DFT results

Within r2SCAN meta-GGA, In impurity at the (11-24) symmetric tilt boundary with [1-100] tilt axis in hexagonal close-packed Ru (Ru-site substitution at the site of greatest compression, GB area per solute 0.65 nm²) (remark: this method missed its lab check) is found to have an E_seg relative to a substitutional site in bulk Ru (negative if bound) of -0.08 eV.